When a neutral lanthanum antisite on the barium site in Ba2LaRuO6 (barium lanthanum ruthenium oxide) [P-1] (30-atom cell) is calculated with HSE06 (remark: not the ground state), the calculated E_gap (HOMO-LUMO) is 0.181 eV, the net spin magnetization integrated over the cell is 8 Bohr magnetons and the maximum local spin moment is 1.884 Bohr magnetons. We ran HSE06 on a neutral indium vacancy in In2SnMoO8 (indium tin molybdenum oxide) [Cmmm] (24-atom cell) and found that its calculated E_gap (HOMO-LUMO) is 1.544 eV, its net spin magnetization integrated over the cell is 3 Bohr magnetons and its maximum local spin moment is 0.649 Bohr magnetons. When mercury on the indium site (site 3 of 5) in ordered InP0.125As0.875 [Amm2] (1 in 16) is calculated with r2SCAN, the calculated E_gap (HOMO-LUMO) is 0.000 eV. We ran DD-RSH-CAM on a neutral chlorine vacancy in TlHgInCl6 (thallium mercury indium chloride) [P312] (27-atom cell) and found that its calculated E_gap (HOMO-LUMO) is 2.470 eV, its net spin magnetization integrated over the cell is 1 Bohr magnetons and its maximum local spin moment is 0.442 Bohr magnetons. We ran HSE06 on sulfur on the nitrogen site in Cu3N (copper nitride) [Pm-3m] (1 in 8) and found that its calculated E_gap (HOMO-LUMO) is 0.000 eV. When ordered InP0.375As0.625 [P3m1] is calculated with PBEsol+D3(BJ), the calculated E_gap (HOMO-LUMO) is 0.000 eV. When magnesium on the silver site in AgInSe2 (silver indium selenide) [R-3m] (1 in 7) is calculated with HSE06, the calculated E_gap (HOMO-LUMO) is 0.000 eV. When a neutral hydrogen vacancy in Ba4BrHN2 [R-3m] (32-atom cell) is calculated with SCAN+rVV10, the calculated E_gap (HOMO-LUMO) is 0.534 eV.